Simulation summary

| crystal | case | theory | remark | result |
|---|---|---|---|---|
| initially unpassivated copper (111) surface with bromine adsorbed to an areal density of 9.1 atoms/nm² | reaction Br(g) → Br(surface), lateral cell area of 0.66 nm² | rev-vdW-DF2//r2SCAN+rVV10 | r2SCAN+rVV10 missed its lab check; a rebuilt layer, which a real surface needn't reach | mean reaction energy (from zero up to this coverage) -2.55 eV |
| restructured amorphous SiO2 surface bearing OH groups following uptake of 0.7 HF per nm² | reaction HF(g) → HF(surface, split or whole), lateral cell area of 1.45 nm² | r2SCAN+rVV10 | not checked against measurements; a rebuilt layer, which a real surface needn't reach; one patch of a glass that a learned potential made | mean reaction energy (from zero up to this coverage) -1.20 eV |
| initially unpassivated molybdenum (100) surface with fluorine adsorbed to an areal density of 5.1 atoms/nm² | reaction HF(g) → F(surface) + 1/2 H2(g), lateral cell area of 0.79 nm² | r2SCAN+rVV10 | this method missed its lab check; r2SCAN+rVV10's magnetism here may be an artefact | mean reaction energy (from zero up to this coverage) -1.78 eV |
| 4H-SiC(0001), with one H on each top Si atom, after adsorbing 1.0 HF per nm² | reaction HF(g) → HF(surface, split or whole), lateral cell area of 0.98 nm² | HSE06//r2SCAN+rVV10 | r2SCAN+rVV10 missed its lab check on metals; a rebuilt layer, which a real surface needn't reach; on the hexagonally stacked one of this polytype's two terraces | mean reaction energy (from zero up to this coverage) 0.24 eV |
| F/GaN(10-10) with 6.1 F atoms nm⁻² adsorbed on the originally clean surface | reaction F(g) → F(surface), lateral cell area of 0.99 nm² | rev-vdW-DF2//r2SCAN+rVV10 | not checked against measurements; a rebuilt layer, which a real surface needn't reach | mean reaction energy (from zero up to this coverage) -4.31 eV |
| F/AlN(10-10) with 6.5 F atoms nm⁻² adsorbed on the originally clean surface | reaction 1/2 F2(g) → F(surface), lateral cell area of 0.93 nm² | rev-vdW-DF2//r2SCAN+rVV10 | not checked against measurements; a rebuilt layer, which a real surface needn't reach | mean reaction energy (from zero up to this coverage) -4.19 eV; mean reaction energy (from 4.3 per nm² up to this coverage) -4.52 eV |
| rearranged form of amorphous Al2O3 with F, after replacing 5.4 O per nm² by 2 F each | reaction O(surface) + F2(g) → 2 F(surface) + 1/2 O2(g), 1.11 nm² cell | HSE06//r2SCAN+rVV10 | not checked against measurements; a rebuilt layer, which a real surface needn't reach; one patch of a glass that a learned potential made | mean reaction energy (from zero up to this coverage) -4.49 eV |
| hydroxylated monoclinic ZrO2(-111) surface bearing 4.5 bridging OH/nm², after 0.8 OH/nm² were substituted by Br | reaction OH(surface) + HBr(g) → Br(surface) + H2O(g), lateral cell area of 1.33 nm² | rev-vdW-DF2//r2SCAN+rVV10 | not checked against measurements | mean reaction energy (from zero up to this coverage) -0.66 eV |
| initially bare InP(110), after adsorbing 5.4 Cl per nm² | reaction 1/2 Cl2(g) → Cl(surface), 1.47 nm² cell | rev-vdW-DF2//r2SCAN+rVV10 | r2SCAN+rVV10 missed its lab check on metals; a rebuilt layer, which a real surface needn't reach | mean reaction energy (from zero up to this coverage) -1.80 eV; mean reaction energy (from 4.1 per nm² up to this coverage) -1.64 eV |
| originally adsorbate-free bixbyite In2O3(111) following oxygen-to-chlorine exchange (5.1 O removed per nm², 2 Cl added per O removed) | reaction O(surface) + Cl2(g) → 2 Cl(surface) + 1/2 O2(g), lateral cell area of 1.78 nm² | HSE06//r2SCAN+rVV10 | not checked against measurements; a rebuilt layer, which a real surface needn't reach | mean reaction energy (from zero up to this coverage) -0.99 eV |
| Si0.5Ge0.5(100)(2×1) with one H on each dimer atom and 2.4 HF per nm² adsorbed onto it | reaction HF(g) → HF(surface, split or whole), lateral cell area of 1.23 nm² | r2SCAN+rVV10 | this method missed its lab check on metals; a rebuilt layer, which a real surface needn't reach; one random arrangement of the alloy | mean reaction energy (from zero up to this coverage) -1.43 eV; mean reaction energy (from 1.6 per nm² up to this coverage) -1.59 eV |
| rearranged form of fluorinated rutile TiO2(110), with terminal F and bridging F, after replacing 0.9 O per nm² by 2 F each | reaction O(surface) + 2 HF(g) → 2 F(surface) + H2O(g), lateral cell area of 1.15 nm² | RPBE//r2SCAN+rVV10 | not checked against measurements; sensitive to the slab's thickness | mean reaction energy (from zero up to this coverage) -0.72 eV |
| initially adsorbate-free β-Si3N4(0001) surface in a rearranged configuration, with N atoms replaced at an areal density of 2.7 nm⁻², each by 3 Cl | reaction N(surface) + 3 HCl(g) → 3 Cl(surface) + NH3(g), lateral cell area of 1.50 nm² | rev-vdW-DF2//r2SCAN+rVV10 | not checked against measurements; a rebuilt layer, which a real surface needn't reach; its edge-sharing tetrahedra may be unusually reactive | mean reaction energy (from zero up to this coverage) -4.88 eV; mean reaction energy (from 2.0 per nm² up to this coverage) 1.39 eV |
| Cl adsorbed on clean cubic TaN(100), coverage 5.2 nm⁻² | reaction Cl(g) → Cl(surface), lateral cell area of 0.77 nm² | rev-vdW-DF2//r2SCAN+rVV10 | not checked against measurements; r2SCAN+rVV10's magnetism here may be an artefact; the starting surface has a lower form | mean reaction energy (from zero up to this coverage) -4.10 eV |
| monolayer MoS2, after replacing 8.6 S per nm² by O | reaction S(surface) + H2O(g) → O(surface) + H2S(g), 1.40 nm² cell | HSE06//r2SCAN+rVV10 | not checked against measurements | mean reaction energy (from zero up to this coverage) 1.60 eV; mean reaction energy (from 5.7 per nm² up to this coverage) 1.77 eV |
| bare buckled-dimer Ge(100), p(2×2) cell, following fluorine adsorption to 12.5 × 10¹⁴ cm⁻² | reaction F(g) → F(surface), lateral cell area of 1.28 nm² | r2SCAN+rVV10 | this method missed its lab check on metals; a rebuilt layer, which a real surface needn't reach | mean reaction energy (from zero up to this coverage) -4.47 eV |
| originally bare a-HfO2 slab with 5.0 S atoms/nm² substituted on O sites | reaction O(surface) + H2S(g) → S(surface) + H2O(g), lateral cell area of 1.20 nm² | RPBE//r2SCAN+rVV10 | not checked against measurements; a rebuilt layer, which a real surface needn't reach; one patch of a glass that a learned potential made | mean reaction energy (from zero up to this coverage) 0.23 eV; mean reaction energy (from 2.5 per nm² up to this coverage) 0.50 eV |
| initially bare Si(100), with buckled dimers (p(2×2)), after adsorbing 5.1 HF per nm² | reaction HF(g) → HF(surface, split or whole), 1.18 nm² cell | HSE06//r2SCAN+rVV10 | r2SCAN+rVV10 missed its lab check on metals; a rebuilt layer, which a real surface needn't reach | mean reaction energy (from zero up to this coverage) -2.46 eV; mean reaction energy (from 3.4 per nm² up to this coverage) -1.39 eV |
| initially unpassivated iridium (111) surface with nitrogen adsorbed to an areal density of 1.3 atoms/nm² | reaction N(g) → N(surface), lateral cell area of 0.76 nm² | r2SCAN+rVV10 | this method missed its lab check | mean reaction energy (from zero up to this coverage) -5.18 eV |
| initially unpassivated ruthenium (0001) surface with chlorine adsorbed to an areal density of 15.9 atoms/nm² | reaction 1/2 Cl2(g) → Cl(surface), lateral cell area of 0.76 nm² | r2SCAN+rVV10 | this method missed its lab check; a rebuilt layer, which a real surface needn't reach | mean reaction energy (from zero up to this coverage) -1.60 eV; mean reaction energy (from 11.9 per nm² up to this coverage) -0.25 eV |
| initially unpassivated nickel (111) surface with chlorine adsorbed to an areal density of 1.6 atoms/nm² | reaction 1/2 Cl2(g) → Cl(surface), lateral cell area of 0.62 nm² | RPBE//r2SCAN+rVV10 | r2SCAN+rVV10 missed its lab check | mean reaction energy (from zero up to this coverage) -1.70 eV |
| H/NiAl(110) with 13.0 H atoms nm⁻² adsorbed on the originally clean surface | reaction 1/2 H2(g) → H(surface), lateral cell area of 0.92 nm² | RPBE//r2SCAN+rVV10 | r2SCAN+rVV10 missed its lab check | mean reaction energy (from zero up to this coverage) -0.04 eV; mean reaction energy (from 8.7 per nm² up to this coverage) 0.12 eV |
| initially bare CoSi2(111), ending in a Si-Co-Si trilayer, after adsorbing 12.8 F per nm² | reaction F(g) → F(surface), lateral cell area of 1.10 nm² | rev-vdW-DF2//r2SCAN+rVV10 | not checked against measurements; a rebuilt layer, which a real surface needn't reach | mean reaction energy (from zero up to this coverage) -5.19 eV |
| fluorine-modified amorphous InGaZnO4 (bare starting surface, 7.7 substitutions/nm², each replacing one O with 2 F) | reaction O(surface) + 2 HF(g) → 2 F(surface) + H2O(g), lateral cell area of 1.16 nm² | (RPA+rSE)@PBEsol//r2SCAN+rVV10 | not checked against measurements; a rebuilt layer, which a real surface needn't reach; one patch of a glass that a learned potential made | mean reaction energy (from zero up to this coverage) -1.75 eV |